compound & case & functional & ground-state spin multiplicity \\
\hline
gaseous Ir(acnac)3 & acnac: 4-methylamino-3-penten-2-onato & ωB97M-V//PBE0-D3(BJ) & 1 \\